At the HSE06 hybrid DFT level, a neutral Sc vacancy in Mg2ScTaO6 in R3 (40-atom cell) shows a calculated widest gap in the density of states around EF of 3.146 eV, a calculated HOMO-LUMO energy gap ΔEHL of 2.412 eV, a net spin magnetisation per cell of 3 μ_B and a largest single-site spin moment (m_max) of 0.768 μ_B.